Computed values

additional calcium atom in the amorphous Zn2SiO4 matrix, mean over cells' lowest sites
functional: DD-PBE0 on r2SCAN geometries
remark: not checked against measurements; a learned potential made the glass; a charge between them is left out, as it didn't stay on the guest
transition level (0/+2) above E_v: 4.51 eV

bixbyite In2O3 in Ia-3, Ga on In's site next to a vacancy of In, on the In site with 6 O neighbours at a mean 2.18 Å and the In site with 6 O neighbours at a mean 2.19 Å, net spin 1 μB at charge -2 and 0 μB at charge -3, in a metastable form at charge -2
functional: DD-r2SCAN
remark: one charge is never the lowest (negative U)
triple acceptor level (-3/-2) above E_v: 2.29 eV
triple acceptor level (-3/-2) below E_c: 1.23 eV

ordered Mg0.125Zn0.875Se in F-43m, No. 216, Ge_Se center, an ordered alloy, on the 16e site with 4 Zn neighbours at a mean 2.47 Å
functional: HSE06
remark: the host's gap may be too narrow
transition level (+2/+4) above E_v: 0.40 eV
transition level (+2/+4) below E_c: 2.10 eV
acceptor level (-1/0) above E_v: 1.39 eV
acceptor level (-1/0) below E_c: 1.11 eV
double acceptor level (-2/-1) above E_v: 2.16 eV
double acceptor level (-2/-1) below E_c: 0.34 eV

titanium substituting for molybdenum in a free-standing 2H Janus MoSSe single layer
functional: dielectric-dependent range-separated hybrid r2SCAN
remark: such values missed their lab check
double acceptor level (-2/-1) above E_v: 2.05 eV
double acceptor level (-2/-1) below E_c: 0.55 eV
Fermi-level position of the -1/-2 charge-state transition, with the vacuum level as zero: -4.29 eV

alpha-Al2O3 in R-3c, C on Al's site, net spin 1 μB at charge 0 and 0 μB at charge -1
functional: r2SCAN
remark: it has rearranged away from the named sites; this method missed its lab check
acceptor level (-1/0) above E_v: 4.24 eV
acceptor level (-1/0) below E_c: 2.91 eV

AlN, Be_Al–Hf_Al complex, in its lowest form at each charge
functional: r2SCAN
remark: its two charges lie on unlike sites or axes; one charge would lose its carrier to a band; not checked against measurements
donor level (0/+1) above E_v: -0.01 eV
pressure coefficient of ε(+1/0) − E_V: -19 meV/GPa
pressure coefficient of the depth of the (+1/0) charge transition level below the conduction band edge: 61 meV/GPa

ordered Mg0.75Cd0.25Te in P-43m, No. 215, Sb_Te center, an ordered alloy
functional: DD-RSH-CAM
remark: spin-orbit coupling matters here, and is left out; a charge may not be stable; this method missed its lab check
triple donor level (+2/+3) above E_v: 0.41 eV
triple donor level (+2/+3) below E_c: 2.95 eV
double donor level (+1/+2) above E_v: 0.46 eV
double donor level (+1/+2) below E_c: 2.89 eV

4H-SiC in P63mc, P on C's site next to interstitial C, on the hexagonal site of C, net spin 1 μB at charge 0 and 0 μB at charge -1
functional: HSE06
acceptor level (-1/0) above E_v: 2.31 eV
acceptor level (-1/0) below E_c: 0.83 eV

Si_Se in free-standing monolayer penta-PdSe2
functional: HSE06
remark: a charge is only barely stable; such values missed their lab check
acceptor level (-1/0) above E_v: 2.16 eV
acceptor level (-1/0) below E_c: 0.05 eV
Fermi-level position of the 0/-1 charge-state transition, with the vacuum level as zero: -3.81 eV

ordered Hf0.5Zr0.5O2 in P2_1, No. 4, Pd_Zr center, an ordered alloy
functional: DD-RSH-CAM
remark: less sure for a partly filled d or f shell
transition level (0/+2) above E_v: 1.70 eV
transition level (0/+2) below E_c: 5.02 eV
acceptor level (-1/0) above E_v: 2.37 eV
acceptor level (-1/0) below E_c: 4.35 eV
double acceptor level (-2/-1) above E_v: 2.93 eV
double acceptor level (-2/-1) below E_c: 3.79 eV

alpha-quartz GeO2 in P3121, Mg on Ge's site, net spin 4 μB at charge +2 and 3 μB at charge +1, in a metastable form at charge +2 and +1
functional: HISS
remark: the same atoms are lower as another defect; this method missed its lab check
double donor level (+1/+2) above E_v: 1.25 eV
double donor level (+1/+2) below E_c: 5.66 eV

wurtzite GaN in P63mc, S on N's site next to interstitial N, in its lowest form at each charge
functional: DD-r2SCAN
remark: the pair may not be bound; not checked against measurements
donor level (0/+1) above E_v: 1.30 eV
pressure coefficient of ε(+1/0) − E_V: -2 meV/GPa
pressure coefficient of the depth of the (+1/0) charge transition level below the conduction band edge: 39 meV/GPa

beta-Si3N4, O_i–O_i complex, net spin 0 μB at charge -2 and 1 μB at charge -3, in a metastable form at charge -2
functional: DD-r2SCAN
remark: one charge is never the lowest (negative U); the pair isn't bound at some charges
triple acceptor level (-3/-2) above E_v: 3.80 eV
triple acceptor level (-3/-2) below E_c: 3.15 eV

hexagonal La2O3, Ge_La–O_i complex, in its lowest form at each charge
functional: r2SCAN
remark: the pair may not be bound; not checked against measurements
double donor level (+1/+2) above E_v: 0.13 eV
pressure coefficient of ε(+2/+1) − E_V: -51 meV/GPa
pressure coefficient of the depth of the (+2/+1) charge transition level below the conduction band edge: 53 meV/GPa

monoclinic Ga2O3, Ca_Ga–Va_Ga complex, on the Ga site with 4 O neighbours at a mean 1.84 Å and the Ga site with 6 O neighbours at a mean 2.00 Å, net spin 0 μB at charge -2 and 1 μB at charge -3, in a metastable form at charge -2
functional: DD-r2SCAN
remark: one charge is never the lowest (negative U); may be a broken-symmetry spin state; the pair isn't bound at some charges; an unsure charge correction
triple acceptor level (-3/-2) above E_v: 2.47 eV
triple acceptor level (-3/-2) below E_c: 3.07 eV

diamond cubic Si in Fd-3m, Ga on Si's site next to Pt on Si's site, in its lowest form at each charge
functional: DD-r2SCAN
donor level (0/+1) above E_v: 0.43 eV
pressure coefficient of ε(+1/0) − E_V: 1 meV/GPa
pressure coefficient of the depth of the (+1/0) charge transition level below the conduction band edge: -18 meV/GPa

InAl3P4 in P-43m, Ru on Al's site, an ordered alloy
functional: r2SCAN with HSE06 band edges
remark: less sure for a partly filled d or f shell; the host's gap may be too narrow
donor level (0/+1) above E_v: 1.07 eV
donor level (0/+1) below E_c: 1.34 eV
acceptor level (-1/0) above E_v: 1.82 eV
acceptor level (-1/0) below E_c: 0.58 eV

tetragonal rutile SnO2, Ga_Sn–Sb_Sn complex, in its lowest form at each charge
functional: DD-r2SCAN
remark: not checked against measurements
donor level (0/+1) above E_v: 1.00 eV
pressure coefficient of ε(+1/0) − E_V: -7 meV/GPa
pressure coefficient of the depth of the (+1/0) charge transition level below the conduction band edge: 61 meV/GPa

monoclinic ZrO2, Cu_Zr center
functional: DD-RSH-CAM
remark: less sure for a partly filled d or f shell; this method missed its lab check
transition level (-2/+1) above E_v: 1.95 eV
transition level (-2/+1) below E_c: 4.37 eV

Si2CN4 in Aea2, vanadium (V, which isn't a vacancy) on C's site
functional: HSE06
remark: less sure for a partly filled d or f shell; a charge may not be stable; the host's gap may be too narrow; this method missed its lab check
acceptor level (-1/0) above E_v: 3.88 eV
acceptor level (-1/0) below E_c: 1.90 eV
double acceptor level (-2/-1) above E_v: 3.97 eV
double acceptor level (-2/-1) below E_c: 1.81 eV

monoclinic HfO2 in P21/c, Zr on Hf's site next to interstitial Cu, in its lowest form at each charge
functional: DD-r2SCAN
remark: not checked against measurements
double donor level (+1/+2) above E_v: 3.06 eV
pressure coefficient of ε(+2/+1) − E_V: -5 meV/GPa
pressure coefficient of the depth of the (+2/+1) charge transition level below the conduction band edge: 13 meV/GPa

GaAs, Si_As–Va_As complex, net spin 1 μB at charge -1 and 0 μB at charge -2, in a metastable form at charge -1
functional: r2SCAN
remark: one charge is never the lowest (negative U); the pair isn't bound at some charges; this method missed its lab check
double acceptor level (-2/-1) above E_v: 0.81 eV
double acceptor level (-2/-1) below E_c: 0.15 eV

tausonite (SrTiO3), Gd_Ti center
functional: r2SCAN with HSE06 band edges
remark: the host's gap is unsure; the carriers probably lie mostly on the host's atoms; this method missed its lab check; 4f levels left out
transition level (-1/+1) above E_v: 0.57 eV
transition level (-1/+1) below E_c: 2.76 eV

YAG (Y3Al5O12) in Ia-3d, Nb on Al's site, on the 16a site with 6 O neighbours at a mean 1.92 Å
functional: HSE06
remark: less sure for a partly filled d or f shell; the host's gap may be too narrow
double donor level (+1/+2) above E_v: 3.75 eV
double donor level (+1/+2) below E_c: 2.53 eV
donor level (0/+1) above E_v: 4.79 eV
donor level (0/+1) below E_c: 1.50 eV
acceptor level (-1/0) above E_v: 5.75 eV
acceptor level (-1/0) below E_c: 0.54 eV